First-principles data

r2SCAN+rVV10 gives La3AsS6 in Cmc21 a magnetic moment of 0.0 μB/atom. r2SCAN gives SmPdAl in Pnma (remark: 4f moments left out) a magnetic moment of 0.0 μB/atom.